First-principles data

ZrZnGe (space group Pnma, orthorhombic) by DFT-r2SCAN => unscreened plasma energy of free electrons 2.27 eV, least unscreened plasma energy over polarisations 2.10 eV, lowest plasmon 16.99 eV, sunlight absorbed by an opaque piece 45 %, daylight through a 10 nm film 22 %, width of hyperbolic range 0.00 eV
TaNbMnB4 (space group Imm2) by DFT-r2SCAN => unscreened plasma energy of free electrons 4.18 eV, least unscreened plasma energy over polarisations 3.60 eV, lowest plasmon 23.23 eV, sunlight absorbed by an opaque piece 43 %, daylight through a 10 nm film 22 %, width of hyperbolic range 0.00 eV